Si/Si0.75Ge0.25(001) heterojunction with Br incorporated interstitially at the interface, incorporated dose: 0.83x10^14 at/cm2; DFT (r2SCAN) (remark: the alloy is an ordered stand-in); energy of segregation to the interface from within Si0.75Ge0.25: -0.02 eV; dopant segregation energy (interface minus Si bulk): -0.07 eV
Pm-3m ZrIr3(110) on Fd-3m La2Zr2O7(110); r²SCAN+rVV10 with HSE06 band edges (remark: this method failed a lab check: a barrier's change between two metals on one substrate); Schottky barrier Φn: 1.99 eV; Schottky barrier Φp: 3.56 eV